When the YAsO3(11-1) surface [P2_1/m] is calculated with r2SCAN, the surface energy is 0.4 J/m².